| crystal | space group | system | theory | result |
|---|---|---|---|---|
| tetragonal AcZn2VN4 | I-42m | neutral Zn_N center, 32-atom simulation cell | DFT-r2SCAN | largest shift of a host atom 1.250 Å |
| (1 0 0) tetragonal ordered SrS0.2Se0.8 surface | I4/mmm | 8.7 Å thin film | DFT (LDA) | ionization energy 4.39 eV |
| triclinic SbBO3 | P-1 | 2D sheet, 4L | rVV10 | ionization energy 5.86 eV |
| stannite Cu2HgGeS4 | I-42m | Se_S center, substituted fraction x = 1/16 | DFT-PBEsol | substitution energy 0.27 eV |